HSE06 gives YPd₂Zn [P6₃/mmc, No. 194] a mean density of states in a window of roughly ±0.2 eV centred on E_F of 0.370 states/eV per atom. WC gives ordered TiSi₀.₅Ge₀.₅ [C2/m, No. 12] (-1% biaxial strain in the (100) plane) a mean density of states in a window of roughly ±0.2 eV centred on E_F of 0.557 states/eV per atom. r2SCAN+rVV10 predicts that WRu₈ [I4/mmm, No. 139] has a mean density of states in a window of roughly ±0.2 eV centred on E_F of 1.065 states/eV per atom. r2SCAN gives BaTiSe₃ [Pm-3m, No. 221] a mean density of states in a window of roughly ±0.2 eV centred on E_F of 0.297 states/eV per atom, an isotropic shear modulus μ (Hill approximation) of 29.78 GPa, a VRH Young's modulus of 77.66 GPa, an elastic stiffness c11 of 101.6 GPa, an elastic stiffness c12 of 48.28 GPa and an elastic stiffness c44 of 32.07 GPa.